Calculated properties

crystal & symmetry & system & theory & remark & highest zone-center phonon frequency [cm-1] \\
\hline
TiNiRu5 & No. 123 & - & PBEsol & without LO-TO splitting & 305 \\
CdZn2Se3 & Imm2 & - & PBEsol & without LO-TO splitting & 219 \\
Al4SbBi3 & No. 215 & - & HSE12s & without LO-TO splitting & 331 \\
PbSi4C5 & I-4m2 & - & GFN1-xTB (tight binding) & without LO-TO splitting & 733 \\
MnRhPtIn & No. 216 & - & PBEsol & without LO-TO splitting & 202 \\
BaYAuTe3 & No. 11 & - & PET-OMAD-S (machine-learned potential) & without LO-TO splitting & 178 \\
Ga2AlN3 & No. 156 & under uniaxial strain of -1.5% in the [0001] direction & PBEsol & without LO-TO splitting & 762 \\
CaScZn4 & No. 47 & - & vdW-DF2 & without LO-TO splitting & 209 \\